DFT results

When 1T-HfS2 monolayer, free-standing, with adjacent upper-face and lower-face S vacancies at minimum separation and one Cu atom is calculated with RPBE on r2SCAN+rVV10 geometries (remark: not checked against measurements), the barrier to pass through the sheet from where it lands is 1.00 eV. We ran DD-r2SCAN on Si_Y-H_i in cubic Y2O3 (Ia-3, no. 206) (global-minimum configuration found for each charge state) (remark: not checked against measurements) and found that its lowest principal value of the elastic dipole (positive if it expands the crystal) (charge 0) is -1.5 eV, its middle principal value of the elastic dipole (positive if it expands the crystal) (charge 0) is -1.5 eV and its highest principal value of the elastic dipole (positive if it expands the crystal) (charge 0) is 5.4 eV. We ran ωB97M-V//r2SCAN+rVV10 on the reaction La(CH3)* + F* + Al(CH3)3(g) → La(CH3)2* + AlF(CH3)2(g) at a top La atom (originally bonded to 9 F) on LaF3(0001) (1.33 nm² cell) (remark: not checked against measurements) and found that its reaction energy of the ligand's uptake is 0.88 eV. When the recoil ejection of O from the surface of initially bare TiN(100), then modified (N replaced by O: 8.4 per nm²) (single recoil event of 9.712 eV, O knocked outward at 0° to the surface normal, starting 0.18 Å below the highest atom, 5 O-Ti bonds to the substrate, 0.71 nm² supercell at 0 K) is calculated with r2SCAN molecular dynamics, the gain in potential energy (at 5.03 fs) is 0.50 eV, the gain in potential energy (at 10.28 fs) is 1.71 eV, the gain in potential energy (at 15.07 fs) is 3.17 eV, the gain in potential energy (at 21.73 fs) is 5.04 eV, the gain in potential energy (at 29.98 fs) is 6.47 eV and the gain in potential energy (at 38.29 fs) is 7.34 eV. When the gas-phase dissociative ionization e⁻ + Hf(MeCp)Me(OMe) → HfMe(OMe) + MeCp⁺ + 2 e⁻ is calculated with B2GP-PLYP-D3(BJ)//ωB97X-D3(BJ) (remark: not checked against measurements; a ground state's spin is unsure), the thermochemical threshold energy at 0 K is 12.40 eV. When a Si atom (bonded to 4 C at 1.84 to 1.89 Å; 1.8 Å from the defect's centre; 1.4 Å into the 4H-SiC from the interface at the C face (000-1) of 4H-SiC) at a C dangling bond (backed by three Si) (charge 0; spin moment 1 μB; 0.9 Å into the 4H-SiC from the interface at the C face (000-1) of 4H-SiC) in a stack of SiO2 on the polar faces of 4H-SiC is calculated with PBEsol ΔSCF on HSE06 geometries (remark: atoms' shifts narrowly missed their lab check; one small model of the interface; the mean of any spin-split line; the frozen core made Si's shifts 12% too large in test molecules), the core-level Si 2p binding-energy shift (relative to the same atom without the defect) is -0.10 eV. We ran rev-vdW-DF2 on Al(N(CH3)2)Br2 adsorbed at the Al/Sc-terminated (111) face of Al3Sc (remark: this method missed its lab check) and found that its adsorption energy (negative if bound) is -2.08 eV and its formation energy (against Al(s), HBr(g), CH4(g), NH3(g) and H2(g)) is -2.60 eV. When the Si_P defect in zincblende InP (charge state -1, free-carrier scattering neglected) is calculated with HSE06 (partly with r2SCAN force constants) + T-matrix and Boltzmann transport (remark: the same calculation in r2SCAN missed its lab check on dopants that give free carriers; the defect's scattering is probably a little low; the change in the bonds probably reaches beyond the atoms calculated), the lattice thermal conductivity at 300 K (1e17 defects/cm³) is 71.7 W/(m K), the lattice thermal conductivity at 300 K (1e18 defects/cm³) is 71.5 W/(m K), the lattice thermal conductivity at 300 K (1e19 defects/cm³) is 69.3 W/(m K), the lattice thermal conductivity at 300 K (1e20 defects/cm³) is 55.7 W/(m K) and the lattice thermal conductivity at 300 K (1e21 defects/cm³) is 30.0 W/(m K). We ran DFT-r2SCAN on an In atom (bonded to 5 O; 3.51 Å from the defect) at an O vacancy holding one H (charge +1; as H on metal; the missing O was bonded to 1 In, 1 Ga and 1 Zn; nearest metals Ga at 1.8 Å, In at 2.1 Å, Zn at 2.4 Å, In at 3.2 Å and Zn at 3.3 Å) in a-InGaZnO (In:Ga:Zn = 4:2:3) (remark: not checked against measurements; a learned potential made the glass; without the cell's charged background, about 0.2 eV higher per unit of positive charge; with the core hole its sign may differ) and found that its initial-state In 1s binding-energy shift (relative to its element's mean in the defect-free film) is -0.04 eV and its initial-state In 1s binding-energy shift (relative to the same atom without the defect) is 0.14 eV. When a regular Si-Si bond with added 2 F near the interface of SiO2 on Si(001) (model 3) (in the silicon, 1.6 Å away from interface 1) is calculated with DFT-HSE06 (remark: one site in one model), the net spin moment (charge state 0) is 0.00 μB. We ran r2SCAN+rVV10 on the reaction Si-OH + H2 → Si-H + H2O of one molecule with one Si-OH bond in a-SiO2 with OH:Si = 1:6 (Si36O75H6 cell) (at one 1.62 Å bond picked as typical, with the attacked Si bonded to 4 O, and the leaving O to 1 H and 1 Si at an angle of 124° to the bond, in the product) (remark: the glass is a bond-switching model) and found that its distance from the attacked Si to the molecule's attacking H is 1.47 Å. We ran one-shot HSE06 on r2SCAN+rVV10 orbitals and geometries on an isolated slab of 6 cation layers cut parallel to the (-201) plane of β-Ga2O3 (space group C2/m) (hkl for a 12.2 × 3.0 × 5.8 Å cell, 2×1 in-plane cell, +6 H2O per face per 45 Å²) (remark: not checked against measurements; some molecules are loosely bound and turn easily; sensitive to the arrangement of H; the k-mesh can miss a band edge) and found that its ionisation energy (mean of both faces) is 7.94 eV, its electron affinity (mean of both faces) is 3.42 eV and its calculated band gap (counting any surface states) is 4.53 eV. We ran PBE0-D3(BJ)//ωB97X-D3(BJ) on the vapor-phase ligand metathesis of TiI4 with Zn(C2H5)2 giving Ti(C2H5)I3 and Zn(C2H5)I (remark: not checked against measurements) and found that its reaction enthalpy at 298 K is -37.4 kJ/mol. When the gas-phase dissociative electron attachment e⁻ + AlMe2(NSi2H6) → AlMe2 + NSi2H6⁻ is calculated with r2SCAN-D4//ωB97X-D3(BJ) (remark: not checked against measurements), the thermochemical threshold energy at 0 K is 1.81 eV. We ran HSE06 on r2SCAN geometries on the F-43m InAs host with zinc incorporated at 3.7% of the indium lattice positions (6.6×10²⁰ cm⁻³) (regular array of uncharged dopant atoms, r2SCAN+rVV10-optimized cell of the undoped host, spin-orbit effects omitted) (remark: not checked against measurements) and found that its shift of the valence band edge on doping (aligned at the host's cores) is 0.078 eV, its spectral weight kept by the valence band edge is 99 %, its share of the valence band edge on Zn is 1.3 %, its shift of the conduction band edge on doping (aligned at the host's cores) is 0.062 eV, its spectral weight kept by the conduction band edge is 100 % and its share of the conduction band edge on Zn is 1.4 %. We ran PBEsol on HSE06 geometries on Sn on Si's site in β-Si3N4 (P63/m) (charge -1, spin 1/2, about Cs symmetry, nucleus: Si with 4 N at 1.67 to 1.76 Å, 3.02 Å from the atom with the most spin, mean of 2 alike) (remark: this charge is never the stable one) and found that its net spin on the atom (in its Voronoi cell) is 0.008 electrons. We ran r2SCAN+rVV10 on AlHMe2 adsorbed on Ru(0001), with a quarter layer of O in hcp hollows (2×2) (coverage 0.99 per nm², intact) (remark: partly dissociated, with a bond stretched by over 18%; at best metastable, as a reacted form is lower in r2SCAN+rVV10) and found that its shortest bond from adsorbate Al to surface Ru is 2.96 Å, its shortest bond from adsorbate Al to surface O is 1.88 Å, its shortest bond from adsorbate H to surface Ru is 1.67 Å, its largest change in Al-H bond length on adsorption is 0.306 Å and its largest change in Al-C bond length on adsorption is 0.015 Å. When Al–ligand bond cleavage on Al-terminated Al3Ta(110) (Al(CH3CH(CH2)CH3)I* → AlI* + CH3CH(CH2)CH3*) is calculated with r2SCAN+rVV10//rev-vdW-DF2 (remark: this method puts whole depositions too far uphill; the surface itself rearranges), the reaction energy (each species adsorbed separately) is 0.76 eV. When the O_i defect in HfN (Fm-3m, no. 225) (most favorable position, O surrounded by 4 Hf and 4 N atoms, supplied by H2O decomposition with H2 evolution) is calculated with r2SCAN+rVV10 on rescaled r2SCAN geometries (remark: not checked against measurements), the solution energy (without zero-point energy) is 1.62 eV and the solution energy (with zero-point energy from r2SCAN) is 1.44 eV. We ran ωB97M-V//ωB97X-D3(BJ) on the dissociation of MoF(OH)⁺ into MoF and OH⁺ in the gas phase (remark: not checked against measurements) and found that its dissociation energy at 0 K is 9.28 eV. We ran DFT-r2SCAN on an In atom (with a share of the trapped electrons; neighbours O at 2.10, 2.10, 2.16, 2.43 and 2.59 Å; nearest metal Ga at 2.60 Å; 2.71 Å from the defect) at interstitial H (charge -1; as a hydroxyl; nearest metals Zn at 2.4 Å, In at 2.7 Å, Ga at 2.7 Å, Zn at 2.7 Å and In at 2.8 Å) in amorphous In-Ga-Zn oxide (In:Ga:Zn = 1:3:2) (remark: such values missed their lab check, which had only other elements; a learned potential made the glass; metals trap two of the electrons, and in HSE06 such forms are almost never as stable as charge +1; includes a lasting rearrangement of the glass) and found that its quadrupole coupling C_Q of ¹¹⁵In is -312 MHz and its field-gradient asymmetry η is 0.57. We ran ωB97M-V//r2SCAN+rVV10 on the reaction Mg(PMe3)* + 2 Cl* → Mg vacancy + MgCl2(PMe3)(g) at a top Mg atom (originally bonded to 5 Cl) on MgCl2(10-14) (1.56 nm² cell) (remark: not checked against measurements) and found that its desorption energy of the etch product is 3.41 eV. We ran r2SCAN+rVV10 on Te-doped polar orthorhombic ZrO2 (Pca2₁) with Te on 3.12% of cation sites (fully relaxed, one Zr31TeO64 special quasirandom structure (SQS), single-domain, x_1 along the long axis and x_3 along P, with P referenced to fluorite) (remark: not checked against measurements) and found that its elastic constant C44 is 87 GPa, its elastic constant C55 is 90 GPa and its elastic constant C66 is 122 GPa. When the Y_Si defect in diamond cubic Si (Fd-3m, no. 227) (charge state -1, off-center Y, free-carrier scattering neglected, defect concentration 1×10²⁰ cm⁻³) is calculated with PBEsol (partly with r2SCAN force constants) + T-matrix and Boltzmann transport (remark: the same calculation in r2SCAN missed its lab check on dopants that give free carriers; from a small supercell, whose images affect the defect strongly; rough, as it relaxed to another structure than r2SCAN's; that move may be an artifact of one k-point; rough, as its distortion may be an artifact of one k-point), the lattice thermal conductivity at 200 K is 51.9 W/(m K), the lattice thermal conductivity at 400 K is 31.1 W/(m K) and the lattice thermal conductivity at 600 K is 23.3 W/(m K). When a freestanding 0.8 nm thick membrane with (0001) surface orientation, made of MoP (P-6m2, no. 187) (5 atomic layers thick, Mo-terminated top and bottom, top side covered with 5.5 ordered H adatoms per nm², current in the [1-100] direction at 300 K) is calculated with RPBE on rescaled r2SCAN geometries (remark: not checked against measurements; functionals differ widely on its moments), the ballistic conductance per width is 8.29 G₀/nm, the ballistic conductance per cross-sectional area is 0.803 ×10¹⁵ S/m², the ratio to the bulk's ballistic conductance per area is 1.34, the ratio to the bulk's conductivity (at the same constant relaxation time) is 0.543 and the ratio to the clean film's ballistic conductance (along the same crystal direction) is 0.811. We ran a collision-limit estimate on PBE0-D3(BJ) on the gas-phase reaction InMe2(NHiPr) → InMe2 + NHiPr (remark: not checked against measurements) and found that its log10 of an upper bound on the high-pressure rate constant in s⁻¹ (200 °C) is -10.9, its log10 of an upper bound on the high-pressure rate constant in s⁻¹ (300 °C) is -5.5 and its log10 of an upper bound on the high-pressure rate constant in s⁻¹ (400 °C) is -1.7. We ran CCSD(T)//PBE0-D3(BJ) on the gas-phase reaction Rh(acac)(cod) → Rh(CH3)(cod) + CH3C(O)CHCO (acac: acetylacetonate, cod: 1,5-cyclooctadiene) (remark: not checked against measurements) and found that its reaction enthalpy at 298 K is 308.9 kJ/mol. We ran RPBE on a regular In–O bond near the a-SiO2/a-InGaZnO4 interface (model 2) (0.4 Å into the amorphous SiO2 from interface 1, total charge 0, reaction: In-O + HF → In-F + H-O) (remark: one path at one site in one model; the bonds that change differ from those named; no saddle lies above both ends; not checked against measurements) and found that its energy of the transition state relative to the neutral site alone and HF in the gas is 1.66 eV. When the reaction [CH3S]* + Mo(CO)6 → [CH3S]Mo(CO)5* + CO at a full inhibitor layer of methanethiol (bound by MeSH + OH* → CH3S* + H2O; 4.5 per nm²) on amorphous Al2O3 with 7.2 OH per nm² (1.11 nm² cell, gas at 10 Pa) is calculated with transition-state theory on rev-vdW-DF2//r2SCAN+rVV10 (remark: not checked against measurements; one patch of a glass that a learned potential made; the slab has a lower form; with estimated vibrations), the log10 of the net rate per site in s⁻¹, ignoring competing reactions (150 °C) is -9.4, the log10 of the net rate per site in s⁻¹, ignoring competing reactions (250 °C) is -7.5 and the log10 of the net rate per site in s⁻¹, ignoring competing reactions (350 °C) is -6.2. When a Zn atom (bonded to 4 O at 1.90 to 1.98 Å) in amorphous GaZnO_x (Ga/Zn = 5/1) (melt-quench model no. 1, without defects) is calculated with LAK on r2SCAN geometries (remark: such values missed their lab check; a learned potential made the glass), the quadrupole coupling C_Q of ⁶⁷Zn is -13.1 MHz. When an O atom (neighbours In at 2.08 Å (which has 5 O), In at 2.21 Å (6 O), In at 2.27 Å (4 O), In at 2.35 Å (6 O); 3.32 Å from the defect) at an O vacancy (charge +1; the missing O was bonded to 3 In; nearest metals In at 2.0 Å, In at 2.1 Å, In at 2.5 Å, In at 3.4 Å and In at 3.7 Å) in amorphous In2O3 is calculated with DFT-r2SCAN (remark: not checked against measurements; a learned potential made the glass; this form is never the stable one in HSE06), the isotropic ¹⁷O hyperfine coupling is -35.8 MHz, the principal ¹⁷O hyperfine value (smallest in size) is -23.1 MHz, the principal ¹⁷O hyperfine value (middle in size) is -23.2 MHz and the principal ¹⁷O hyperfine value (largest in size) is -61.0 MHz. We ran r2SCAN ΔSCF on r2SCAN+rVV10 geometries on a surface W atom (bonded to 10 W, and to 2 C of the adsorbate; 0.1 Å above the adsorbate-free surface's top heavy atom) beside intact adsorbed pyrrole on bare W(110) (coverage 0.88 per nm²) (remark: its lab check passed, but had no case like this) and found that its core-level W 4f7/2 binding energy (from the Fermi level, calibrated to one measured line) is 31.50 eV, its core-level W 4f7/2 binding-energy shift (relative to the substrate's own line) is 0.11 eV, its initial-state part of the W 4f7/2 shift (relative to the substrate's own line) is 0.29 eV and its final-state (screening) part of the W 4f7/2 shift (relative to the substrate's own line) is -0.18 eV.